Simulation summary

ordered Hf0.75Zr0.25B in Cm by r²SCAN+SOC (remark: doubtful: it includes the strain energy of another functional's geometry) => mixing energy relative to HfB and ZrB in the Cmcm structure 3.321 meV per atom